DFT results

Crystal & Symmetry & System & Theory & Remark & Result \\
\hline
Ir(111) with a quarter monolayer of O adsorbed at fcc hollows in a (2×2) pattern & - & intact adsorbed HCOOH, coverage 0.98 per nm² & r2SCAN on r2SCAN+rVV10 geometries & - & work function with the adsorbate 5.05 eV \\
Bi-substituted GaAs (F-43m, 1.56% Bi occupancy on the As site, 3.4×10²⁰ cm⁻³) & - & periodic array of neutral dopants, at the undoped r2SCAN lattice, no spin-orbit coupling & TASK on r2SCAN geometries & the same calculation in HSE06 missed its lab check & calculated change in the band gap on doping (between the host-like band edges) -0.051 eV \\
bixbyite indium(III) oxide & #206 & vacant O site neighboring a Mg-on-In substitution, charge +2, spin 1/2, on the In site with 6 O at a mean 2.19 Å, about C1 symmetry, nucleus: Mg with 5 O at 1.99 to 2.10 Å, part of the defect, 2.03 Å from the atom with the most spin & DD-PBE0 on HSE06 geometries & - & quadrupole coupling eQVzz/h of ²⁵Mg 12.2 MHz; net spin on the atom (in its Voronoi cell) -0.009 electrons \\
SiH$_3$Cl on Cu(111) & - & - & rev-vdW-DF2 & this method missed its lab check on binding energies & harmonic free energy of adsorption at 10 Pa (200 °C) 0.75 eV; harmonic free energy of adsorption at 10 Pa (300 °C) 1.00 eV; harmonic free energy of adsorption at 10 Pa (400 °C) 1.23 eV \\
model ruthenium native oxide, disordered RuO$_2$ on Ru(0001), OH density 3.8 per nm² & - & reaction O-H* + Ru(EtCp)2 → O-Ru(EtCp)* + EtCpH (Ru(EtCp)2 = bis(ethylcyclopentadienyl)ruthenium) at a full inhibitor layer of (dimethylamino)trimethylsilane (bound by SiMe3(NMe2) + H* → SiC3H9* + C2H7N; 2.5 per nm²), less one molecule per cell,, 1.57 nm² cell, gas at 10 Pa & transition-state theory on r2SCAN+rVV10 & not checked against measurements; an unconfirmed saddle; its electronic state is in doubt; one patch of a glass that a learned potential made; with estimated vibrations & log10 of the prefactor of the reaction from the adsorbed state in s⁻¹ (250 °C) 12.6; log10 of the rate constant of the reaction from the adsorbed state in s⁻¹ (250 °C) -11.5 \\
GaN:Ge (P6₃mc) with [Ge] = 9.2×10²⁰ cm⁻³ (2.08% of Ga sites) & - & periodic array of neutral dopants, at the undoped r2SCAN lattice, no spin-orbit coupling & LAK on r2SCAN geometries & not checked against measurements & band velocity relative to the undoped band's (corrected for the array's band folding, at the Fermi surface) 1; spectral weight kept by the unfolded band (at the Fermi surface) 97 %; share of the band on Ge (at the Fermi surface) 2.2 %; share of the band on the replaced atom before doping (at the Fermi surface) 0.8 % \\
layered hexagonal (held flat) AlN with Cr on 50% of the cation sites & - & stress-free, one quasi-random Al24Cr24N48 cell & HSE06 on r2SCAN+rVV10 geometries & not checked against measurements; a structure wasn't relaxed in its final electronic state; an electronic state is unsure; a structure has almost no gap, so the k-mesh may be too coarse; sensitive to the k-mesh or electronic state & energy relative to the wurtzite phase -49.8 meV per formula unit \\
the gas-phase dissociative electron attachment e⁻ + Ga(NEtMe)3 → Ga(NEtMe)2⁻ + NEtMe & - & - & ωB97M-V//ωB97X-D3(BJ) & not checked against measurements & thermochemical threshold energy at 0 K 1.43 eV \\
rutile stannic oxide & - & C-on-Sn substitution, neutral, C relaxed off the site, like an interstitial beside a vacancy, 1e20 defects/cm³, averaged over directions & HSE06 (partly with r2SCAN force constants) + T-matrix and Boltzmann transport & the same calculation in r2SCAN missed its lab check & reduction of the lattice thermal conductivity at 300 K 50 %; added thermal resistivity at 300 K 21 m K/kW \\
gaseous Mo(O)MeCl & - & name: chloro(methyl)oxomolybdenum & r2SCAN-D4//ωB97X-D3(BJ) & not checked against measurements & vertical ionization energy 9.04 eV; adiabatic ionization energy 8.20 eV; vertical electron affinity 1.27 eV; adiabatic electron affinity 1.38 eV; anion vertical detachment energy 1.41 eV \\
lone indium adatom on suspended monolayer graphene with a single C vacancy whose 3 bordering atoms are all nitrogen substitutionals & - & - & HSE06+rVV10 on r2SCAN+rVV10 geometries & the same calculation in r2SCAN+rVV10 missed its lab check & binding energy (at its deepest site, against the free atom, positive if bound) 3.94 eV; energy relative to the free atom (at the transition state for passing through) 1.35 eV; energy relative to an adatom on the pristine sheet (at its deepest site) -3.00 eV; energy relative to an adatom on the pristine sheet (at the transition state for passing through) 2.29 eV \\
β-Si3N4 & P63/m & Mg on Si's site, charge -2, Cs symmetry, local vibrational mode: the highest of 3, mostly of atoms other than the defect's Mg & r²SCAN & - & harmonic wavenumber 1215 cm-1 \\
a free-standing (001) film of 8 cation layers cut from polar orthorhombic (Pca21) ZrO2 & - & polar axis c, bare, faces named by its polarization as cut & r2SCAN+rVV10 & not checked against measurements; the film left that phase as it relaxed, and what it became depends on the search & mean bond length in cation layer 7 (counted from the polarization's positive face) 2.105 Å; mean bond length in cation layer 8 (counted from the polarization's positive face) 2.050 Å \\
surface decomposition of SiCl$_3$F* to SiCl$_3$* + F* on the Si termination of TiSi$_2$(111) in the C54 phase & - & - & r2SCAN+rVV10//rev-vdW-DF2 & the same calculation in rev-vdW-DF2 missed its lab check; DFT didn't follow the whole path & activation barrier from the adsorbed reactant 0.84 eV; energy of the transition state relative to the gas-phase reactant 0.46 eV \\
clean Mo(110) compared with amorphous SiO$_2$ with an OH density of 4.1 nm⁻² & - & initial uptake of bis(cyclopentadienyl)dihydridomolybdenum after the inhibitor (dimethylamino)trimethylsilane (100 Pa; a layer with a one-molecule gap in each cell wherever it stays), precursor at 10 Pa & transition-state theory on rev-vdW-DF2//r2SCAN+rVV10 (no better than guessing on published processes) & this method missed its lab check on sticking probabilities; first steps on ideal surfaces, not a film's selectivity; one patch of a glass that a learned potential made; the slab has a lower form; this approach missed its lab check on selectivity; uptake on Mo(110) may be too high; uptake on SiO2 is rough & log10 of the uptake rate on Mo(110) over that on SiO2 (150 °C) 26.5; log10 of the uptake rate on Mo(110) over that on SiO2 (250 °C) 22.3 \\
zinc(II) oxide & #186 & slip by 1/3[-12-10] on (10-10), between atomic planes 1.87 Å apart & r²SCAN & not checked against measurements & unstable stacking fault energy (relaxed only along the normal) 1151 mJ/m²; fraction of the slip at the energy's maximum (relaxed only along the normal) 0.5; greatest restoring stress (relaxed only along the normal) 12.05 GPa \\